DFT results

* trigonal BaIrSiO₆ (P312, no. 149), [0001]–[112̄0] shear strain: +6.75%: HSE06 maximum local spin moment 1.581 μB